First-principles data

With r²SCAN, we obtain for NdSCl (P4/nmm) a volume of 22.7 Å³/atom.

Calculations on Hf3Ta4TiSi4 (Amm2) (-1% biaxial strain in the (001) plane) with GGA-PBEsol yield a density of states within about 0.4 eV of the Fermi level of 0.534 states/eV per atom, an energy relative to the unstrained cell of 3.943 meV/atom and a mean in-plane stress, positive in tension of -3.932 GPa.

With GGA-PBEsol, we obtain for Ag2CuRu2 (I4/mmm) an elastic constant C33 of 218.2 GPa, an elastic constant C44 of 86.93 GPa, a Poisson's ratio (Hill average) of 0.303, a longitudinal speed of sound in a polycrystal of 5.096 km/s, a transverse speed of sound in a polycrystal of 2.711 km/s and an elastic Debye temperature of 371.0 K.

With HSE12s, we obtain for LiTaO3 (R-3c) (sheared by +6.75% between the [0001] and [1-100] axes) a calculated smallest direct gap of 4.938 eV. Experiment gives unstrained LiTaO3 (R3c) a smallest direct gap of 4.9 eV (298 K).

Calculations on ZrAu2Al (Fm-3m) with TM (remark: doubtful) yield a mean Fermi velocity of 6.714 10⁵ m/s.

With HSE, we obtain for La2BiTe (Cmme) (+1.5% isotropic strain within the (001) plane) a volume of 35.7 Å³/atom.

Calculations on Rb2SrCaAsP (Pm) (+3% uniaxial strain along [100]) with HSE yield a mean electron effective mass of 0.24 m_e.

With GW (G0W0@r²SCAN), we obtain for Zn3S2Se (P63mc) (2 GPa) an onset of strong absorption (10 per μm) of 4.666 eV, a reflectance at 589 nm of 16.80 %, a refractive index at 589 nm of 2.389, an extinction coefficient at 589 nm of 0.000, a refractive index at 193 nm of 3.077 and an extinction coefficient at 193 nm of 1.411.

Calculations on FeCo4Ga5 (P4/mmm) with r²SCAN (remark: doubtful: two programs disagree under PBEsol) yield an extinction coefficient at 589 nm of 2.642 and a refractive index at 193 nm of 2.657.

Calculations on TaCo5Al4 (P4/mmm) (6 GPa) with r²SCAN yield a volume of 11.4 Å³/atom.

Calculations on CaRu2BPb2 (P4/mmm) with GGA-PBEsol yield a calculated band gap of 0.00 eV.

With AM05, we obtain for Mg3La2O6 (R3m) a volume of 15.2 Å³/atom.

With GGA-PBEsol, we obtain for Mg5Zr3 (I4/mmm) (-4.5% biaxial strain in the (001) plane, other dimensions held) a density of states within about 0.2 eV of the Fermi level of 0.837 states/eV per atom, an energy relative to the unstrained cell of 40.44 meV/atom and a mean in-plane stress, positive in tension of -7.461 GPa.

With vdW-DF-cx, we obtain for SrPbSi (Pnma) a formation energy of -0.32 eV/atom.

Calculations on VMo2S4 (C2/m) with HSE yield a density of states within about 0.2 eV of the Fermi level of 0.137 states/eV per atom, a spin polarisation near the Fermi level of 14.23 % and a largest spin moment on one atom of 2.438 μB.

With BEEF-vdW, we obtain for Co4Pd3Ni3 (P3m1) (uniaxial strain ∥ [11-20]: +2%, transverse dimensions constant) a density of states within about 0.2 eV of the Fermi level of 1.179 states/eV per atom, a spin polarisation near the Fermi level of -72.18 % and a largest spin moment on one atom of 1.864 μB.